Simulation summary

r²SCAN+rVV10 run on YPdAg (Pnma) finished: D_calc = 8.29 g cm⁻³, E_hull (compound itself excluded from the hull) = -3 meV/atom, cohesive energy (E_coh) = 4.62 eV atom⁻¹, Fermi-level density of states = 0.49 per eV per atom
DFT-r2SCAN run on LaRuGe₂ (P2₁/m) finished: D_calc = 7.69 g cm⁻³, E_hull (compound itself excluded from the hull) = 4 meV/atom, Fermi-level density of states = 0.37 per eV per atom
DFT-r2SCAN run on NiRh2S4 (Fd-3m) finished: D_calc = 5.75 g cm⁻³, E_hull (compound itself excluded from the hull) = -3 meV/atom, cohesive energy (E_coh) = 4.50 eV atom⁻¹, Fermi-level density of states = 0.50 per eV per atom
rev-vdW-DF2 run on TaWS₄ (P6̄m2) finished: D_calc = 7.37 g cm⁻³, E_hull (compound itself excluded from the hull) = 16 meV/atom, Fermi-level density of states = 0.40 per eV per atom
DFT-r2SCAN run on SrAgIn₄ (Cmcm) finished: D_calc = 6.99 g cm⁻³, E_hull (compound itself excluded from the hull) = 7 meV/atom, cohesive energy (E_coh) = 2.73 eV atom⁻¹, Fermi-level density of states = 0.30 per eV per atom
DFT-r2SCAN run on antiperovskite Nd₃InN (Pm3̄m) finished: D_calc = 7.34 g cm⁻³, E_hull (compound itself excluded from the hull) = -111 meV/atom, Fermi-level density of states = 0.36 per eV per atom
DFT-r2SCAN run on Ti5Al2Sn (I4/mmm) finished: D_calc = 5.03 g cm⁻³, E_hull (compound itself excluded from the hull) = 12 meV/atom, cohesive energy (E_coh) = 4.61 eV atom⁻¹, Fermi-level density of states = 0.71 per eV per atom
DFT-r2SCAN run on Sc₆GeS₃ (C2/m) finished: D_calc = 3.52 g cm⁻³, E_hull (compound itself excluded from the hull) = 97 meV/atom, cohesive energy (E_coh) = 5.11 eV atom⁻¹, Fermi-level density of states = 0.63 per eV per atom
r²SCAN+U run on KNiIO₆ (P312) finished: D_calc = 4.12 g cm⁻³, E_hull (compound itself excluded from the hull) = 13 meV/atom
DFT-r2SCAN run on PtGe₂ (Pnnm) finished: D_calc = 10.62 g cm⁻³, E_hull (compound itself excluded from the hull) = 16 meV/atom, cohesive energy (E_coh) = 4.79 eV atom⁻¹, Fermi-level density of states = 0.34 per eV per atom
DFT-r2SCAN run on Ba4P (Fdd2) finished: D_calc = 3.50 g cm⁻³, cohesive energy (E_coh) = 2.91 eV atom⁻¹, Fermi-level density of states = 0.25 per eV per atom
r²SCAN+D4 run on rhombohedral Bi finished: D_calc = 9.66 g cm⁻³, E_hull (compound itself excluded from the hull) = 0 meV/atom, Fermi-level density of states = 0.08 per eV per atom; vs lab value: density 9.79 g/cm³ (A7, 298 K)
r²SCAN+rVV10 run on RbAgHfSe3 (P21/m) finished: D_calc = 6.36 g cm⁻³, E_hull (compound itself excluded from the hull) = -29 meV/atom, cohesive energy (E_coh) = 4.38 eV atom⁻¹
r²SCAN+rVV10 run on AuPO₄ (C2/c) finished: D_calc = 6.00 g cm⁻³, E_hull (compound itself excluded from the hull) = -113 meV/atom, cohesive energy (E_coh) = 4.55 eV atom⁻¹
r²SCAN+rVV10 run on CdBe4Te5 (I-4) finished: D_calc = 5.34 g cm⁻³, E_hull (compound itself excluded from the hull) = 23 meV/atom, cohesive energy (E_coh) = 3.39 eV atom⁻¹
r²SCAN+rVV10 run on Zn₄TeS₃ (P4̄3m) finished: D_calc = 4.71 g cm⁻³, E_hull (compound itself excluded from the hull) = 54 meV/atom, cohesive energy (E_coh) = 3.12 eV atom⁻¹
r²SCAN+rVV10 run on Cs₂Ce₂Te₅ (Cmce) finished: D_calc = 5.75 g cm⁻³, E_hull (compound itself excluded from the hull) = 98 meV/atom, cohesive energy (E_coh) = 3.94 eV atom⁻¹
DFT-PBEsol run on NaCd₂ (P6/mmm) finished: D_calc = 5.96 g cm⁻³, E_hull (compound itself excluded from the hull) = 25 meV/atom, Fermi-level density of states = 0.36 per eV per atom
DFT-r2SCAN run on Y₉Al₅S₂₁ (R3) finished: D_calc = 3.63 g cm⁻³, E_hull (compound itself excluded from the hull) = 7 meV/atom, cohesive energy (E_coh) = 5.34 eV atom⁻¹
r²SCAN+rVV10 run on BaAl2Te4 (P4/nbm) finished: D_calc = 4.75 g cm⁻³, E_hull (compound itself excluded from the hull) = -70 meV/atom, cohesive energy (E_coh) = 3.88 eV atom⁻¹
DFT-r2SCAN run on Fe₃Co₅ (P4/mmm) finished: D_calc = 8.49 g cm⁻³, E_hull (compound itself excluded from the hull) = 21 meV/atom, cohesive energy (E_coh) = 4.85 eV atom⁻¹, Fermi-level density of states = 0.79 per eV per atom
DFT-PBEsol run on In₃Se₄ (R3̄m) finished: D_calc = 6.29 g cm⁻³, E_hull (compound itself excluded from the hull) = -8 meV/atom, Fermi-level density of states = 0.15 per eV per atom
DFT-r2SCAN run on Sc₄AsS₄ (I4/m) finished: D_calc = 3.49 g cm⁻³, E_hull (compound itself excluded from the hull) = 73 meV/atom, cohesive energy (E_coh) = 5.43 eV atom⁻¹, Fermi-level density of states = 0.28 per eV per atom
r²SCAN+rVV10 run on PaVO5 (Pbcm) finished: D_calc = 6.44 g cm⁻³, E_hull (compound itself excluded from the hull) = -19 meV/atom, cohesive energy (E_coh) = 6.94 eV atom⁻¹
DFT-r2SCAN run on Cs6RbAs (C2/c) finished: D_calc = 2.00 g cm⁻³, E_hull (compound itself excluded from the hull) = 26 meV/atom, cohesive energy (E_coh) = 1.16 eV atom⁻¹, Fermi-level density of states = 0.64 per eV per atom
DFT-r2SCAN run on CdZn2Te3 (Cc) finished: D_calc = 5.66 g cm⁻³, E_hull (compound itself excluded from the hull) = 6 meV/atom, cohesive energy (E_coh) = 2.37 eV atom⁻¹
DFT-r2SCAN run on FeCo₂ (I4/mmm) finished: D_calc = 8.56 g cm⁻³, E_hull (compound itself excluded from the hull) = 6 meV/atom, cohesive energy (E_coh) = 4.83 eV atom⁻¹, Fermi-level density of states = 0.61 per eV per atom
DFT-r2SCAN run on BeZnSi₂As₄ (I4̄) finished: D_calc = 4.43 g cm⁻³, E_hull (compound itself excluded from the hull) = 10 meV/atom, cohesive energy (E_coh) = 3.54 eV atom⁻¹
r²SCAN+rVV10 run on AgReO₄ (I4₁/a) finished: D_calc = 7.36 g cm⁻³, E_hull (compound itself excluded from the hull) = -151 meV/atom, cohesive energy (E_coh) = 5.19 eV atom⁻¹; vs lab value: density 7.05 g/cm³ (298 K)
r²SCAN+rVV10 run on Cu₄TiTe₄ (I4̄2m) finished: D_calc = 6.42 g cm⁻³, E_hull (compound itself excluded from the hull) = 16 meV/atom, cohesive energy (E_coh) = 3.82 eV atom⁻¹
r²SCAN+rVV10 run on BaCu₄S₄ (P3̄m1) finished: D_calc = 5.35 g cm⁻³, E_hull (compound itself excluded from the hull) = 169 meV/atom, cohesive energy (E_coh) = 4.06 eV atom⁻¹, Fermi-level density of states = 0.19 per eV per atom
optB86b-vdW run on RaMg₂Sb₂ (P3̄m1) finished: D_calc = 5.16 g cm⁻³, E_hull (compound itself excluded from the hull) = -97 meV/atom